DFT results

r²SCAN predicts that O$_{20}$Pa$_{9}$Sr (space group P-1) has a states at Fermi level with spin-orbit coupling of 0.51 per eV per atom. r²SCAN predicts that Fe$_{4}$Hf$_{3}$P$_{4}$ (space group Immm) has an elastic constant (C11) of 266 GPa, an elastic constant (C12) of 144 GPa, an elastic constant (C13) of 121 GPa, an elastic constant (C22) of 222 GPa, an elastic constant (C23) of 82.8 GPa and an elastic constant (C33) of 349 GPa. r²SCAN gives Al$_{2}$S$_{3}$ (space group C2/m) an energy above hull of 28 meV/atom, a cohesive energy of 4.42 eV/atom and a density of 2.65 g/cm³. In experiments on Al2S3 (P61), the cohesive energy is 4.59 eV per atom (heats of formation). In experiments on Al2S3 (β, P63mc), the density is 2.47 g/cm³. r2SCAN+rVV10 predicts that NH$_{4}$Al(CO$_{3}$)(OH)$_{2}$ (space group Pnma) has a hole mass (along a) of 2.9 m_e, a hole mass (along c) of 5.5 m_e and a hole mass (along b) of 16 m_e. r²SCAN gives AgFe$_{2}$Zr$_{6}$ (space group Immm) a largest spin moment within a sphere of 1.67 μB. r²SCAN predicts that CuPd$_{5}$Ti$_{4}$ (space group P4/mmm) has a mean Bader charge (Ti) of 1.40 e, a mean Bader charge (Pd) of -1.12 e and a mean Bader charge (Cu) of 0.02 e. HSE gives AsBa$_{2}$Sb (space group Cm) a computed least direct gap of 0.38 eV, a computed band gap with spin-orbit coupling of 0.26 eV and a computed least direct gap with spin-orbit coupling of 0.36 eV. r²SCAN gives Al$_{2}$CaGaPt (space group I4mm) a formation energy of -0.82 eV/atom.